DFT results

When the etch step (*O)SiF3 + HBr(g) → *OH + SiBrF3(g) (HBr breaking the last Si-O back bond; once the site has reacted with 1 HF) on hydroxylated (0001) surface of α-quartz SiO₂ with 9.7 geminal Si-OH groups per nm² (1.44 nm² supercell) is calculated with RPBE//r²SCAN+rVV10 (remark: not checked against measurements), the E_ads of the reactant (negative if bound) is 0.09 eV, the reaction energy from separated reactants to separated products is -0.55 eV, the reaction energy from separated reactants to adsorbed products is -0.23 eV and the desorption energy E_des of the volatile product is -0.32 eV.